First-principles data

an isolated pair of neutral B and Os atoms, lowest electronic state found, relative to the separate atoms / scalar-relativistic r²SCAN (remark: not checked against measurements) / pair potential V(r) at r = 0.2 Å: 6055.2 eV / pair potential V(r) at r = 0.25 Å: 3694.5 eV / pair potential V(r) at r = 0.3 Å: 2415.0 eV / pair potential V(r) at r = 0.35 Å: 1637.3 eV / pair potential V(r) at r = 0.4 Å: 1136.9 eV / pair potential V(r) at r = 0.45 Å: 808.6 eV